formula & symmetry & case & method & remark & result \\
\hline
the transition state of the gas-phase protolysis Nb(OH)2F3 + H2O → Nb(OH)3F2 + HF & - & singlet path & ωB97X-D3(BJ) & - & d(H–F) of the forming bond 1.02 angstrom; Mayer bond order of the incipient H···F bond 0.70 \\
beta-Si3N4 & P63/m & Al on Si's site next to Al on Si's site, charge -1, spin 1/2, about Cs symmetry, nucleus: Si with 4 N at 1.72 to 1.73 Å, 1.73 Å from the atom with the most spin & HSE & - & Voronoi spin population of the atom 0.006 electrons; local s-channel spin population (PAW-sphere projection) -0.003 electrons; PAW-sphere p spin population of the atom -0.007 electrons; d contribution to the site's PAW-sphere spin magnetisation 0.008 electrons \\
Cr(CO)5(PF3)(g) dissociating to Cr(CO)4(PF3)(g) and CO(g) & - & - & ωB97M-V//ωB97X-D3(BJ) & not checked against measurements & bond dissociation energy at 0 K 1.70 eV \\
a-GaZnO (Ga:Zn = 5:1) & - & O atom (neighbours Ga at 1.89 Å (which has 4 O), Ga at 1.92 Å (5 O), Zn at 1.92 Å (4 O); H at 2.25 Å; 2.25 Å from the defect) at interstitial H (charge -1; as H on metal; nearest metals Ga at 1.6 Å, Ga at 1.7 Å, Ga at 2.8 Å, Ga at 3.0 Å and Ga at 3.1 Å) & r²SCAN & not checked against measurements; a learned potential made the glass; usually not the lowest form at this charge; without the cell's charged background, about 0.2 eV higher per unit of positive charge; with the core hole its sign may differ & initial-state chemical shift of the O 1s binding energy from its mean in the defect-free film -0.79 eV; change in the atom's initial-state O 1s binding energy on introducing the defect -0.66 eV \\
monoclinic HfO2 & P21/c & S on O's site next to S on O's site, charge -1, spin 1/2, on the O site with 3 Hf at a mean 2.08 Å and the O site with 3 Hf at a mean 2.08 Å, about C1 symmetry, nucleus: Hf with 5 O at 2.08 to 2.38 Å and 2 S at 2.41 to 2.45 Å, with the most spin & r2SCAN on HSE06 geometries & - & Voronoi spin population of the atom 0.263 electrons \\
Σ33 [1-10]-tilt (225) symmetric boundary in fcc Cu & - & - & PBEsol + Landauer transport & the same calculation in r2SCAN missed its lab check; may include another fault beside the boundary; may depend on the cell's size & ASR (area-specific resistance) 0.0869 fΩ m²; average reflection probability R 8.98 % \\
[WF2(OH)3(H2O)]⁻(aq) & - & triplet state, octahedral geometry & B3LYP-D4/C-PCM with 12 explicit outer waters & - & average tungsten–fluorine bond length 2.058 angstrom; mean W–OH bond distance 1.986 angstrom; ⟨r(W–OH2)⟩ 2.247 angstrom; number of hydrogen bonds accepted from the solute by outer-shell water molecules 4; number of H-bonds accepted by the solute from the outer waters 7 \\
AlCpCl2* → AlCpCl* + Cl* on the Al/Co-terminated CoAl(110) surface & - & - & RPBE//rev-vdW-DF2 & an adsorbate's ring lies on the surface, and has nearly left its metal & forward activation barrier from the adsorbed reactant 0.11 eV \\
gaseous Hf(MeCp) & - & name: (methylcyclopentadienyl)hafnium & binary-encounter-Bethe (BEB) theory on G0W0 levels//ωB97X-D3(BJ) & not checked against measurements & total ionisation cross section σ_ion for 8 eV electrons 1.83 Å²; total ionisation cross section σ_ion for 10 eV electrons 3.66 Å²; total ionisation cross section σ_ion for 12 eV electrons 5.51 Å²; total ionisation cross section σ_ion for 15 eV electrons 8.13 Å²; total ionisation cross section σ_ion for 20 eV electrons 12.5 Å²; total ionisation cross section σ_ion for 30 eV electrons 18.0 Å² \\
gas-phase ion-pair formation e⁻ + Co(CO)(NO)(NMe3) → Co(NO)(NMe3)⁻ (as loosely held pieces) + CO⁺ + e⁻ & - & - & r2SCAN-D4//ωB97X-D3(BJ) & not checked against measurements & thermodynamic energy threshold E_thr at 0 K 16.19 eV \\
H2O2-induced Si–Ge bond oxidation with F⁻ participation in aqueous medium for a cluster mimicking SiGe (SiH(GeH3)2-GeH3) & - & multi-step oxidation pathway, 3 extra explicit waters, 1 mol L⁻¹ pre-associated etchant & r2SCAN-D4/SMD//B3LYP-D4 & this method missed its lab check & Gibbs free energy of the reactant complex relative to the separated reactants at 25 °C 23.4 kJ mol⁻¹; ΔG_TS1 vs. isolated reactants (Si–O bond making plus 2 H transfers, T = 25 °C) 71.4 kJ mol⁻¹; Gibbs free energy of the intermediate (adduct) relative to the separated reactants at 25 °C 66.0 kJ mol⁻¹; ΔG‡ of TS2 measured from the separated reactants at 25 °C (Ge–O formation with Si–Ge and O–O scission and H transfer) 66.9 kJ mol⁻¹; ΔG_PC relative to isolated reactants (T = 25 °C) -377.7 kJ mol⁻¹ \\
reaction SiH3CH3* → CH3* + SiH3* on Si-terminated MnP-type RhSi(011) (axes b < a < c) precovered with 8.8 CH3 per nm² & - & slab area 1.58 × 10⁻¹⁴ cm² per cell & RPBE//rev-vdW-DF2 & the layer rearranges into a lower form than its reference; the layer has a lower arrangement that the search missed; counts from the reactant's rearranged layer; the top may be too high, as its layer is in a higher form than the reactant's; the search may have missed a lower arrangement of the layer; only an estimate, as no saddle converged; the reactant is unbound in this method, so this means little & forward activation barrier from the adsorbed reactant 4.29 eV \\